DFT results

With r2SCAN with half a core hole, we obtain for an O atom (neighbours In at 2.03 Å (which has 6 O), In at 2.07 Å (6 O), In at 2.13 Å (6 O)) in amorphous In-Zn mixed oxide with a molar In-to-Zn ratio of 2:1 (defect-free, quenched sample 1, 1 eV broadening, energy scale calibrated to ZnO's measured peak) (remark: not checked against measurements; a learned potential made the glass) a peak cross-section of the O K-edge absorption (1st of 4 peaks) of 1.08 Mb, a peak cross-section of the O K-edge absorption (2nd of 4 peaks) of 0.72 Mb, a peak cross-section of the O K-edge absorption (3rd of 4 peaks) of 0.81 Mb and a peak cross-section of the O K-edge absorption (4th of 4 peaks) of 0.68 Mb.